Within HSE06 ΔSCF on r²SCAN geometries, an O atom (neighbours Zn at 1.88 Å (which has 3 O), In at 2.16 Å (5 O), In at 2.23 Å (6 O), In at 2.51 Å (6 O); 2.62 Å from the defect) at an O vacancy (charge +2; the missing O was bonded to 2 In and 2 Zn; nearest metals In at 2.2 Å, Zn at 2.3 Å, Zn at 2.4 Å, In at 2.6 Å and Zn at 3.4 Å) in a-InZnO (In:Zn = 1:2) (remark: not checked against measurements; a learned potential made the glass; includes a lasting rearrangement of the glass; without the cell's charged background, about 0.2 eV higher per unit of positive charge) is found to have an O 1s core-level binding energy shift relative to the O average in the defect-free film of 0.39 eV. Sc-substituted polar orthorhombic HfO2 with Sc on 6.25% of cation sites and 1.56% of the O sites vacant to compensate it (stress-free, one quasi-random Hf30Sc2O63 cell, single domain, axis 1 the long one and 3 along the polarization as counted from fluorite) was studied in LDA (remark: not checked against measurements), where its 33 component of the piezoelectric strain tensor d equals -2.3 pm/V, its 31 component of the piezoelectric strain tensor d equals -1.1 pm/V, its 32 component of the piezoelectric strain tensor d equals -1.9 pm/V, its 15 component of the piezoelectric strain tensor d equals -1.4 pm/V, its 24 component of the piezoelectric strain tensor d equals 7.7 pm/V and its clamped-film piezoelectric coefficient d33,f along c equals -3.29 pm/V. Within r²SCAN, Si_Ir at the Σ5 (310)[001] STGB of CsCl-type IrAl (substituting for Ir 0.2 Å from the boundary plane, one solute atom per 0.85 nm²) (remark: not checked against measurements; the solute relaxes over 1 Å off that site) is found to have a segregation energy relative to a substitutional site in bulk IrAl (negative = favorable segregation) of -2.40 eV. Within PBEsol on HSE06 geometries, the vacancy-vacancy pair (Vac_O–Vac_O) in hafnium zirconate (Pc) (polar orthorhombic phase, Hf and Zr in alternate (001) planes, charge -1, spin 1/2, on the O site with 2 Hf and 2 Zr at a mean 2.19 Å and the O site with 2 Hf and 2 Zr at a mean 2.19 Å, about C1 symmetry, nucleus: Zr with 5 O at 2.12 to 2.28 Å, with the most spin) (remark: this charge is never the stable one) is found to have a Voronoi atomic spin population ρ of 0.302 electrons.